compound & case & method & WF [eV] \\
\hline
S2 W1 & arsenic at the sulfur position in a sheet, 12.5% As substitution & DFT-r2SCAN & 5.96 \\